mu-Fe6Ta7 by DFT (r2SCAN) → width of the spectral range with hyperbolic behavior 0.00 eV, CIELAB chroma C*ab 3, L* 81, CIELAB a* 0.00, color coordinate b* 3, minimum plasma energy over polarizations 1.48 eV
BeRuMo in No. 46 by r2SCAN+rVV10 → width of the spectral range with hyperbolic behavior 0.00 eV, CIELAB chroma C*ab 1, L* 82, CIELAB a* 1, color coordinate b* 0.0, minimum plasma energy over polarizations 2.86 eV
Zr5In4Al in P4/m by DFT (r2SCAN) → width of the spectral range with hyperbolic behavior 0.00 eV, CIELAB chroma C*ab 3, L* 73, CIELAB a* 3, color coordinate b* 0.0, minimum plasma energy over polarizations 4.04 eV
Ho4NiGa12 in Im-3m by DFT (r2SCAN) → width of the spectral range with hyperbolic behavior 0.00 eV, CIELAB chroma C*ab 1, L* 85, CIELAB a* -1, color coordinate b* 0.0, minimum plasma energy over polarizations 3.50 eV